Calculated properties

[r²SCAN] initially clean Mo(110) surface with Br at a coverage of 3.6 × 10¹⁴ cm⁻², recoil ejection of Br from the surface, Br recoil perpendicular to and away from the surface, outermost site, 3 Br–Mo surface bonds, cell area 0.84 nm², 0 K: mean Br–Mo anchoring bond length, pre-kick = 2.71 Å, q(Br) of the kicked atom (Bader partitioning, before recoil) = -0.54 e, mean Bader charge ⟨q_Mo⟩ of its bonding partners before the recoil = 0.09 e